Calculated properties

monoclinic ordered CdSnAs0.5P1.5 in C2 was studied in r2SCAN+rVV10, where its average Cd Bader charge equals 0.62 e, its average Sn Bader charge equals 1.00 e, its average As Bader charge equals -0.71 e and its average P Bader charge equals -0.84 e.
Within r2SCAN, Li3VO4 in Pmn21 is found to have an average Li Bader charge of 0.90 e, an average V Bader charge of 2.26 e and an average O Bader charge of -1.24 e.
Rb3Na2HgF9 in P-3m1 was studied in r2SCAN, where its average Rb Bader charge equals 0.91 e, its average Na Bader charge equals 0.90 e, its average Hg Bader charge equals 1.74 e and its average F Bader charge equals -0.69 e.
tetragonal Ti2Pt2InBi in I-42d was studied in r2SCAN, where its average Ti Bader charge equals 1.52 e, its average Pt Bader charge equals -1.77 e, its average In Bader charge equals 0.41 e and its average Bi Bader charge equals 0.10 e.
orthorhombic BaAg4Ga2 in Cmmm was studied in r2SCAN, where its average Ba Bader charge equals 1.29 e, its average Ag Bader charge equals -0.27 e and its average Ga Bader charge equals -0.11 e.
Within r2SCAN, tetragonal BaRh2InGa in P4/nmm is found to have an average Ba Bader charge of 1.25 e, an average Rh Bader charge of -0.89 e, an average In Bader charge of 0.34 e and an average Ga Bader charge of 0.19 e.
Within r2SCAN, Fe5Al in Cmmm is found to have an average Fe Bader charge of -0.27 e and an average Al Bader charge of 1.34 e.
Within r2SCAN, orthorhombic YMg2Ru in Cmcm is found to have an average Y Bader charge of 1.43 e, an average Mg Bader charge of 1.19 e and an average Ru Bader charge of -3.81 e.
tetragonal FrAmTe4 in P4/nbm was studied in r2SCAN+rVV10, where its average Fr Bader charge equals 0.78 e, its average Am Bader charge equals 1.45 e and its average Te Bader charge equals -0.56 e.
Within r2SCAN, tetragonal ordered Mg0.625Zn0.375 in I4/mcm is found to have an average Mg Bader charge of 1.40 e and an average Zn Bader charge of -2.33 e.
Within r2SCAN, monoclinic Nb3CSe3 in P21/m is found to have an average Nb Bader charge of 1.52 e, an average C Bader charge of -1.91 e and an average Se Bader charge of -0.88 e.
Within r2SCAN, orthorhombic TiAu2Zn2 in Cmcm is found to have an average Ti Bader charge of 1.48 e, an average Au Bader charge of -0.98 e and an average Zn Bader charge of 0.24 e.